| Formula | Symmetry | System | Method | Remark | Result |
|---|---|---|---|---|---|
| CoSi4 | P3121 | Ni substituting for Co, 1 in 6 | N12 | - | substitution energy 0.77 eV |
| cubic CuPt7 | Fm-3m | substitutional Sn impurity at the Cu site, 1/4 substitution | OFR2 | doubtful: it includes the strain energy of another functional's geometry | substitution energy -0.97 eV |
| rhombohedral ordered InTe0.4Se0.4S0.2 | R3m | - | r2SCAN | - | volume per atom 26.9 Å³/atom |
| monoclinic zinc tungsten oxide | P2/c | substitutional Pd impurity at the Zn site, 1/4 substitution | r2SCAN | - | unit cell dimension a 4.702 Å; length of lattice vector b 5.768 Å; cell length c 4.947 Å; mean dopant-site bond length (CN = 6) 2.172 Å; relative change in mean atomic volume 2.057 % |
| triclinic Mg5SrTeSe5 | P1 | - | GW (G0W0 from HSE06) | - | theoretical band gap 3.10 eV |
| hexagonal SnTaSe2 | P63/mmc | neutral missing Ta atom, supercell of 32 atoms | r2SCAN | - | mean radial shift ⟨Δr⟩ of the defect's first neighbours (negative if inward) -0.032 Å; largest atomic shift in the host crystal 0.136 Å |
| Fr2ThI6 | P-3m1 | - | r2SCAN | - | volume per atom 50.3 Å³/atom |
| triclinic zinc metatitanate(010) surface | P-1 | 9.7 Å slab | PBEsol | - | VBM depth below vacuum 7.19 eV |